Computed values

transition-state theory on r²SCAN+rVV10 predicts that the etch step (*O)3SiCl + H2O(g) → (*O)3Si(OH) + HCl(g) (H2O replacing Cl) on α-cristobalite SiO2(101) with 4.9 single silanols per nm² (1.63 nm² cell) (remark: this method missed its lab check on barriers; a higher saddle may lie on the way) has a log10 of the reaction rate per free site in s⁻¹ from the gas phase at 1 Torr and 250 °C of -1.5, a log10 of the reaction rate per free site in s⁻¹ from the gas phase at 1 Torr and 600 °C of -0.2, a decadic logarithm of the barrier-crossing rate constant in s⁻¹ from the adsorbed state at 25 °C of -4.7, a decadic logarithm of the barrier-crossing rate constant in s⁻¹ from the adsorbed state at 250 °C of 2.5 and a decadic logarithm of the barrier-crossing rate constant in s⁻¹ from the adsorbed state at 600 °C of 6.3.